DFT results

formula, space group, method, remark, result
monoclinic Na3HfF7, #8, r2SCAN, -, mean Bader basin volume (Na) 8.5 Å³; mean Bader basin volume (Hf) 9.6 Å³; mean Bader basin volume (F) 15.8 Å³
tetragonal Na2BiSbSe4, #119, r2SCAN+rVV10, -, mean Bader basin volume (Na) 9.2 Å³; mean Bader basin volume (Bi) 23.4 Å³; mean Bader basin volume (Sb) 22.8 Å³; mean Bader basin volume (Se) 34.4 Å³
orthorhombic Rb4KH5, #71, r2SCAN+rVV10, -, distance to the next valence band 0.02 eV
triclinic Ag2Au5Zn4, #2, r2SCAN, -, resistivity times mean free path along worst axis 16.1 ×10⁻¹⁶ Ω m²
monoclinic CdZn2S3, #9, r2SCAN, -, mean Bader charge (Cd) 0.93 e; mean Bader charge (Zn) 0.97 e; mean Bader charge (S) -0.96 e
Sr4Al6WO16, I-43m, r2SCAN, -, shear modulus 45.3 GPa; Young's modulus 116 GPa; Poisson ratio 0.28; density 3.65 g/cm³; hydrostatic bulk modulus 85.8 GPa; universal anisotropy index 0.71
RbPb2LaCl8, Pmmm, r2SCAN+rVV10, -, electron effective mass 0.52 m_e
tetragonal YZrIn2, #123, r2SCAN, "metallic, and in good metals electrons carry most of the heat", bulk over shear modulus 1.98; longitudinal sound speed 4.29 km/s; transverse sound speed 2.36 km/s; mean sound speed 2.63 km/s; Debye temperature 272 K; minimum lattice thermal conductivity 0.60 W/(m K)